DFT results

Within HSE06, triclinic FeSi$_{4}$As$_{3}$P in P1, triclinic is found to have an average distance from As to its 4 nearest neighbors of 2.385 Å. Within HSE06, monoclinic InGaAl₄As₆ in Cm, no. 8 is found to have an average distance from As to its 4 nearest neighbors of 2.489 Å. Ca4Bi2AsPO12 in Cm was studied in r²SCAN (remark: doubtful: two programs disagree under PBEsol), where its average distance from As to its 4 nearest neighbors equals 1.703 Å. Within r²SCAN, monoclinic HfZrTiNi$_{4}$As$_{3}$P in Pm, monoclinic is found to have an average distance from As to its 4 nearest neighbors of 2.399 Å and an average distance from P to its 4 nearest neighbors of 2.323 Å. Within HSE06, monoclinic GaAl$_{4}$P$_{2}$Sb$_{2}$As in C2, monoclinic is found to have an average distance from As to its 4 nearest neighbors of 2.468 Å and an average distance from Sb to its 4 nearest neighbors of 2.612 Å. Within r²SCAN, B4Si4Ge4As3P in P2 is found to have an average distance from As to its 4 nearest neighbors of 2.415 Å and an average distance from P to its 4 nearest neighbors of 2.363 Å. Within HSE06, InAl4As2Sb3 in Cm is found to have an average distance from As to its 4 nearest neighbors of 2.510 Å. triclinic Ga$_{3}$AlP$_{2}$SbAs in P1, triclinic was studied in HSE06, where its average distance from As to its 4 nearest neighbors equals 2.472 Å. Within r²SCAN, monoclinic In$_{4}$AsNSb$_{2}$ in Pm, monoclinic is found to have an average distance from As to its 4 nearest neighbors of 2.624 Å and an average distance from N to its 4 nearest neighbors of 2.280 Å. orthorhombic Ga$_{2}$AlAsP$_{2}$ in C222$_{1}$, orthorhombic was studied in PBEsol, where its average distance from As to its 4 nearest neighbors equals 2.438 Å. Within r²SCAN, monoclinic CdIn$_{2}$SnAs$_{3}$P in Cm, monoclinic is found to have an average distance from As to its 4 nearest neighbors of 2.640 Å and an average distance from P to its 4 nearest neighbors of 2.564 Å. Within HSE06, orthorhombic Cs$_{2}$Au$_{4}$AsP in Amm2, orthorhombic is found to have an average distance from As to its 4 nearest neighbors of 2.447 Å. FeAsSe in P21/c was studied in HSE06, where its average distance from As to its 4 nearest neighbors equals 2.413 Å. orthorhombic Ga$_{3}$AlSb$_{2}$As$_{2}$ in Amm2, orthorhombic was studied in r²SCAN, where its average distance from As to its 4 nearest neighbors equals 2.501 Å. Within PBEsol, monoclinic Zn$_{2}$Si$_{2}$PAs$_{3}$ in C2, monoclinic is found to have an average distance from As to its 4 nearest neighbors of 2.401 Å. Within r²SCAN, monoclinic AuAsO$_{4}$ in C2/c, monoclinic is found to have an average distance from As to its 4 nearest neighbors of 1.711 Å. monoclinic HfZrTiNi$_{4}$As$_{2}$P$_{2}$ in Pm, monoclinic was studied in r²SCAN, where its average distance from As to its 4 nearest neighbors equals 2.431 Å and its average distance from P to its 4 nearest neighbors equals 2.298 Å. Within r²SCAN, orthorhombic La$_{2}$Cu$_{4}$As$_{2}$P in C222$_{1}$, orthorhombic is found to have an average distance from As to its 4 nearest neighbors of 2.434 Å. Within PBEsol, monoclinic CdAl$_{4}$Sb$_{2}$As$_{2}$Se in Pm, monoclinic is found to have an average distance from As to its 4 nearest neighbors of 2.508 Å and an average distance from Sb to its 4 nearest neighbors of 2.642 Å. monoclinic InAl$_{4}$AsPSb$_{3}$ in Cm, monoclinic was studied in HSE06, where its average distance from As to its 4 nearest neighbors equals 2.507 Å and its average distance from P to its 4 nearest neighbors equals 2.438 Å. In5GaAsPSb4 in Cm was studied in r²SCAN, where its average distance from As to its 4 nearest neighbors equals 2.646 Å and its average distance from P to its 4 nearest neighbors equals 2.613 Å. Within HSE06, monoclinic Al$_{8}$As$_{3}$PSb$_{4}$ in C2, monoclinic is found to have an average distance from As to its 4 nearest neighbors of 2.472 Å and an average distance from P to its 4 nearest neighbors of 2.405 Å. Mo2As3 in C2/m was studied in r²SCAN, where its average distance from As to its 4 nearest neighbors equals 2.549 Å.